Simulation summary

HSE06 on r2SCAN geometries predicts that an O atom (bonded to 3 Ga at 1.82 to 1.91 Å) (the higher in coupling of 2 such) in amorphous Ga2O3 (defect-free, quenched sample 2) (remark: such values missed their lab check; a learned potential made the glass) has a quadrupole coupling C_Q of ¹⁷O of 5.32 MHz.
r2SCAN predicts that an O atom (bonded to 1 In, 1 Ga and 1 Zn at 1.85 to 2.11 Å) in low-density amorphous structure of InGaZnO<sub>4</sub> at 4.75 grams per cubic centimetre (defect-free quenched configuration #2) (remark: such values missed their lab check; a learned potential made the glass) has a quadrupole coupling C_Q of ¹⁷O of 5.20 MHz and a field-gradient asymmetry η of 0.22.
r2SCAN predicts that an O atom (bonded to 2 Ga and 2 Zn; 3.31 Å from the defect) at an O vacancy (charge 0; the missing O was bonded to 1 Ga and 2 Zn; nearest metals Ga at 1.5 Å, Zn at 1.6 Å, Zn at 2.0 Å, Ga at 3.1 Å and Zn at 3.6 Å) in amorphous Ga-Zn oxide (Ga:Zn = 1:2) (remark: such values missed their lab check; a learned potential made the glass) has a quadrupole coupling C_Q of ¹⁷O of -2.65 MHz and a field-gradient asymmetry η of 0.73.
LAK on r2SCAN geometries predicts that an O atom (of a hydroxyl; neighbours Ga at 1.91 Å (which has 5 O), Zn at 2.08 Å (5 O); H at 0.971 Å; 0.97 Å from the defect) at interstitial H (charge +1; as a hydroxyl; nearest metals Ga at 2.4 Å, Zn at 2.5 Å, Ga at 2.5 Å, Ga at 2.8 Å and In at 2.9 Å) in amorphous In-Ga-Zn oxide (In:Ga:Zn = 2:2:1) (remark: such values missed their lab check; a learned potential made the glass; includes a lasting rearrangement of the glass) has a quadrupole coupling C_Q of ¹⁷O of -6.20 MHz and a field-gradient asymmetry η of 0.67.
LAK on r2SCAN geometries gives an O atom (bonded to 2 In, 1 Ga and 1 Zn; 3.56 Å from the defect) at interstitial H (charge -1; as a hydroxyl; nearest metals Ga at 2.3 Å, In at 2.4 Å, Ga at 2.6 Å, Zn at 2.6 Å and In at 2.6 Å) in a-In–Ga–Zn–O with cation ratio In:Ga:Zn = 1:2:1 (remark: such values missed their lab check; a learned potential made the glass; metals trap two of the electrons, and in HSE06 such forms are almost never as stable as charge +1; includes a lasting rearrangement of the glass) a quadrupole coupling C_Q of ¹⁷O of -1.42 MHz.
LAK on r2SCAN geometries predicts that an O atom (bonded to 2 In and 1 Ga; 2.03 Å from the defect) at interstitial H (charge +1; as a hydroxyl; nearest metals In at 2.7 Å, In at 2.7 Å, In at 2.9 Å, Ga at 2.9 Å and In at 3.0 Å) in a-InGaO (In:Ga = 1:1) (remark: such values missed their lab check; a learned potential made the glass; the sign means little, as η is near 1) has a quadrupole coupling C_Q of ¹⁷O of -3.46 MHz.
LAK on r2SCAN geometries predicts that an O atom (bonded to 2 In and 1 Ga; 2.82 Å from the defect) at an O vacancy (charge 0; the missing O was bonded to 1 In and 2 Ga; nearest metals Ga at 1.4 Å, In at 1.9 Å, Ga at 2.0 Å, In at 3.5 Å and In at 3.6 Å) in amorphous In-Ga-Zn oxide (In:Ga:Zn = 4:1:1) (remark: such values missed their lab check; a learned potential made the glass) has a quadrupole coupling C_Q of ¹⁷O of 3.61 MHz.
LAK on r2SCAN geometries predicts that an O atom (of a hydroxyl; neighbours In at 2.12 Å (which has 5 O), In at 2.23 Å (6 O), In at 2.25 Å (6 O); H at 0.984 Å; 0.98 Å from the defect) at interstitial H (charge -1; as a hydroxyl; nearest metals In at 2.6 Å, In at 2.6 Å, In at 2.6 Å, In at 2.8 Å and In at 3.1 Å) in amorphous In-Ga oxide (In:Ga = 3:1) (remark: such values missed their lab check; a learned potential made the glass; it may ionize in a larger cell; metals trap two of the electrons, and in HSE06 such forms are almost never as stable as charge +1; includes a lasting rearrangement of the glass) has a quadrupole coupling C_Q of ¹⁷O of -6.45 MHz and a field-gradient asymmetry η of 0.23.
r2SCAN predicts that an O atom (bonded to 1 In, 2 Ga and 1 Zn; 2.52 Å from the defect) at an O vacancy holding one H (charge +1; as H on metal; the missing O was bonded to 1 In and 2 Ga; nearest metals Ga at 1.8 Å, In at 2.1 Å, Ga at 2.8 Å, Ga at 3.2 Å and Ga at 3.2 Å) in a-In–Ga–Zn–O with cation ratio In:Ga:Zn = 1:3:2 (remark: such values missed their lab check; a learned potential made the glass) has a quadrupole coupling C_Q of ¹⁷O of 3.60 MHz and a field-gradient asymmetry η of 0.61.
LAK on r2SCAN geometries gives an O atom (bonded to 1 In and 3 Zn; 3.14 Å from the defect) at interstitial H (charge +1; as a hydroxyl; nearest metals Zn at 2.3 Å, In at 2.6 Å, In at 2.8 Å, In at 2.9 Å and Zn at 3.2 Å) in a-InZnO (In:Zn = 1:2) (remark: such values missed their lab check; a learned potential made the glass) a quadrupole coupling C_Q of ¹⁷O of 2.32 MHz.
LAK on r2SCAN geometries gives an O atom (bonded to 3 In and 1 Zn; 2.94 Å from the defect) at interstitial H (charge -1; as a hydroxyl; nearest metals Zn at 2.3 Å, Zn at 2.4 Å, In at 2.5 Å, In at 2.7 Å and In at 3.3 Å) in amorphous In-Ga-Zn oxide (In:Ga:Zn = 2:1:2) (remark: such values missed their lab check; a learned potential made the glass; metals trap two of the electrons, and in HSE06 such forms are almost never as stable as charge +1; includes a lasting rearrangement of the glass) a quadrupole coupling C_Q of ¹⁷O of 1.51 MHz.
HSE06 on r2SCAN geometries gives an O atom (bonded to 3 In and 1 Zn; 3.86 Å from the defect) at interstitial H (charge +1; as a hydroxyl; nearest metals In at 2.6 Å, In at 2.7 Å, In at 2.7 Å, Ga at 2.9 Å and In at 3.0 Å) in a-In–Ga–Zn–O with cation ratio In:Ga:Zn = 10:1:1 (remark: such values missed their lab check; a learned potential made the glass) a quadrupole coupling C_Q of ¹⁷O of -2.12 MHz.